Calculated properties

When intermetallic Sr3In8 (Immm) is calculated with DFT (r2SCAN), the shortest In–In distance is 2.78 angstrom and the minimum Sr–In interatomic distance is 3.64 angstrom. When In2Ag2GeSe6 (Cc) is calculated with r2SCAN+rVV10, the minimum Ge–Se interatomic distance is 2.33 angstrom, the minimum In–Se interatomic distance is 2.62 angstrom and the minimum Ag–Se interatomic distance is 2.65 angstrom. We ran DFT (r2SCAN) on LaAu2Ge (lanthanum gold germanide) (P63/mmc) and found that its minimum Au–Ge interatomic distance is 2.80 angstrom and its minimum La–Au interatomic distance is 3.10 angstrom. We ran DFT (r2SCAN) on intermetallic Ni2ZnAl (P4/mmm) and found that its minimum Ni–Al interatomic distance is 2.46 angstrom and its minimum Ni–Zn interatomic distance is 2.49 angstrom. When NiCr15O24 (nickel chromium oxide) (R3) is calculated with r2SCAN+U, the minimum Cr–O interatomic distance is 1.93 angstrom and the minimum Ni–O interatomic distance is 1.99 angstrom. When MnNaBrCl2 (Cmcm) is calculated with r2SCAN+U, the minimum Mn–Cl interatomic distance is 2.56 angstrom, the minimum Mn–Br interatomic distance is 2.71 angstrom and the minimum Na–Br interatomic distance is 2.92 angstrom. We ran r2SCAN+rVV10 on Rb3NaAu2Bi2 (Pm) and found that its minimum Au–Bi interatomic distance is 2.73 angstrom, its minimum Na–Au interatomic distance is 3.34 angstrom, its minimum Rb–Au interatomic distance is 3.55 angstrom and its minimum Rb–Bi interatomic distance is 3.58 angstrom. We ran r2SCAN+rVV10 on C11H17ClPd (P-1) and found that its minimum C–H interatomic distance is 1.09 angstrom, its shortest C–C distance is 1.39 angstrom, its minimum Pd–C interatomic distance is 2.04 angstrom and its minimum Pd–Cl interatomic distance is 2.39 angstrom. We ran DFT (r2SCAN) on CaIr4Sb12 (calcium iridium antimonide) (Im-3) and found that its minimum Ir–Sb interatomic distance is 2.65 angstrom and its minimum Ca–Sb interatomic distance is 3.49 angstrom. When BiP (C2/m) is calculated with r2SCAN+rVV10, the shortest P–P distance is 2.21 angstrom and the minimum Bi–P interatomic distance is 2.69 angstrom. When Ti5Al2Sb (titanium aluminum antimonide) (I4/mcm) is calculated with DFT (r2SCAN), the shortest Al–Al distance is 2.63 angstrom, the minimum Ti–Al interatomic distance is 2.70 angstrom and the minimum Ti–Sb interatomic distance is 2.83 angstrom. When GaTiV2O6 (gallium titanium vanadium oxide) (R3) is calculated with r2SCAN+U, the minimum Ga–O interatomic distance is 1.90 angstrom, the minimum Ti–O interatomic distance is 1.91 angstrom and the minimum V–O interatomic distance is 2.01 angstrom. When AcCI (C2/m) is calculated with r2SCAN+rVV10, the shortest C–C distance is 1.32 angstrom, the minimum Ac–C interatomic distance is 2.62 angstrom and the minimum Ac–I interatomic distance is 3.36 angstrom. We ran r2SCAN+rVV10 on KCeRhS3 (potassium cerium rhodium sulfide) (P21/m) and found that its minimum Rh–S interatomic distance is 2.34 angstrom, its minimum Ce–S interatomic distance is 2.72 angstrom and its minimum K–S interatomic distance is 3.20 angstrom. We ran DFT (r2SCAN) on intermetallic Cu8Au2Ga (P-1) and found that its shortest Cu–Cu distance is 2.51 angstrom, its minimum Cu–Ga interatomic distance is 2.57 angstrom and its minimum Cu–Au interatomic distance is 2.62 angstrom. When intermetallic Ba4Sr15Mg (P4/mmm) is calculated with DFT (r2SCAN), the minimum Sr–Mg interatomic distance is 3.96 angstrom, the shortest Sr–Sr distance is 3.96 angstrom and the minimum Ba–Sr interatomic distance is 4.18 angstrom. We ran DFT (r2SCAN) on NbCoB (Pnma) and found that its minimum Co–B interatomic distance is 2.11 angstrom and its minimum Nb–B interatomic distance is 2.44 angstrom. We ran DFT (r2SCAN) on BaCoRhAs2 (barium cobalt rhodium arsenide) (I-4m2) and found that its minimum Co–As interatomic distance is 2.40 angstrom, its minimum Rh–As interatomic distance is 2.40 angstrom and its minimum Ba–As interatomic distance is 3.45 angstrom. We ran DFT (r2SCAN) on intermetallic Sr5RhAu2 (C2/c) and found that its minimum Sr–Rh interatomic distance is 2.92 angstrom and its minimum Sr–Au interatomic distance is 3.18 angstrom. We ran DFT (r2SCAN) on Sc2CrNpO8 (scandium chromium neptunium oxide) (Cmmm) and found that its minimum Cr–O interatomic distance is 1.86 angstrom, its minimum Np–O interatomic distance is 2.01 angstrom and its minimum Sc–O interatomic distance is 2.08 angstrom. When SrCoGe3 (Cmmm) is calculated with DFT (r2SCAN), the minimum Co–Ge interatomic distance is 2.34 angstrom and the minimum Sr–Ge interatomic distance is 3.17 angstrom. When Ce2AsBr2 (P-3m1) is calculated with r2SCAN+rVV10, the minimum Ce–As interatomic distance is 2.97 angstrom and the minimum Ce–Br interatomic distance is 3.05 angstrom. When OsCl3 (osmium chloride) (R-3m) is calculated with r2SCAN+rVV10, the minimum Os–Cl interatomic distance is 2.26 angstrom. When NiIrO4 (P2/c) is calculated with r2SCAN+U, the minimum Ir–O interatomic distance is 1.86 angstrom and the minimum Ni–O interatomic distance is 2.00 angstrom.